Simulation summary

Calculations on tetragonal scandium iron silicide ScFe<sub>2</sub>Si<sub>2</sub> (I4/mmm, #139) with DFT-r2SCAN yield an electronic DOS at the Fermi energy of 0.35 per eV per atom.
Calculations on V4CoIr3 (I4/mmm) with DFT-r2SCAN yield an electronic DOS at the Fermi energy of 0.80 per eV per atom.